Calculated properties

PBEsol predicts that Mn$_2$FeNi$_2$CoAl$_2$ [No. 115] has a C$_{13}$ of 161.8 GPa, a C$_{33}$ of 262.0 GPa, a C$_{44}$ of 150.3 GPa, a largest atomic spin magnetic moment of 2.900 μ_B, a Poisson's ratio (Voigt–Reuss–Hill average) of 0.287 and an aggregate compressional wave velocity V$_P$ of 6.728 km/s. BEEF-vdW predicts that ordered Mg$_{0.5}$Zn$_{0.5}$Se [No. 123] has a C$_{13}$ of 39.53 GPa, a C$_{33}$ of 102.4 GPa, a C$_{44}$ of 37.55 GPa, a Poisson's ratio (Voigt–Reuss–Hill average) of 0.256, an aggregate compressional wave velocity V$_P$ of 4.641 km/s and a shear sound speed (polycrystalline) of 2.659 km/s.